At the DFT (r2SCAN) level, SrCaSn3 (Cmcm) shows a real part of the relative permittivity at 633 nm of -1.5 and an optical dielectric constant (imaginary part, 633 nm) of 14.